DFT results

amorphous InGaZnO4 with a low mass density of 4.75 g cm⁻³, In atom (bonded to 4 O and 1 H; to 5 O without the defect; 2.07 Å from the defect) at an O vacancy holding two H (charge 0; as two H on metals; the missing O was bonded to 2 In, 1 Ga and 1 Zn; nearest metals Zn at 2.0 Å, Ga at 2.4 Å, In at 2.5 Å, In at 2.5 Å and Ga at 3.3 Å) | DFT-r2SCAN (remark: such values missed their lab check, which had only other elements; a learned potential made the glass) | ¹¹⁵In nuclear quadrupole coupling constant (C_Q) 316 MHz | ηQ 0.36
amorphous In-Ga-Zn oxide (In:Ga:Zn = 2:1:1), In atom (bonded to 5 O; 2.66 Å from the defect) at an O vacancy (charge +2; the missing O was bonded to 4 In; nearest metals In at 2.1 Å, In at 2.5 Å, In at 2.6 Å, In at 2.7 Å and Zn at 3.6 Å) | DFT-r2SCAN (remark: such values missed their lab check, which had only other elements; a learned potential made the glass) | ¹¹⁵In nuclear quadrupole coupling constant (C_Q) 333 MHz | ηQ 0.87